DFT results

| Formula | Space group | Method | Ba-projected mean phonon frequency [cm-1] | Sn-projected mean phonon frequency [cm-1] | V-projected mean phonon frequency [cm-1] | F-projected mean phonon frequency [cm-1] |
|---|---|---|---|---|---|---|
| BaF8Sn2V | P-1, No. 2 | r²SCAN+U | 91 | 128 | 247 | 248 |